Computed values

Task: estimate the r2SCAN+rVV10 result for one C atom on free-standing graphene with a single C vacancy (remark: barely checked against measurements).
Answer: energy relative to an adatom on the pristine sheet, at its deepest site -14.54 eV

Task: estimate the HSE06+rVV10 on r2SCAN+rVV10 geometries result for Pt single atom on free-standing 1L 1H-MoS2 with an opposite-face S divacancy at minimum separation, at 6% biaxial tensile strain (remark: the same calculation in r2SCAN+rVV10 missed its lab check).
Answer: energy at the most stable site relative to an adatom on the pristine sheet -4.12 eV and energy change from an adatom on the pristine sheet to the transition state for crossing the sheet -4.15 eV